| Crystal | Space group | Case | Method | Remark | Heat of formation [eV per atom] | lab value |
|---|---|---|---|---|---|---|
| monoclinic ZnGeCl6 | C2 | - | MACE-MPA-0 (machine-learned potential) | doubtful: it includes the strain energy of another functional's geometry | -0.97 | - |
| monoclinic In3PAsSb | Cm | - | WC | doubtful: it includes the strain energy of another functional's geometry | -0.14 | - |
| B20 cobalt monosilicide | P213 | - | MACE-MPA-0+D3(BJ) (machine-learned potential) | - | -0.75 | formation enthalpy -24 kcal/mol (FeSi type) |
| tetragonal Fe2PBr | P4mm | 2D slab, 1 monolayer | PBE+D3(BJ) | - | 0.04 | - |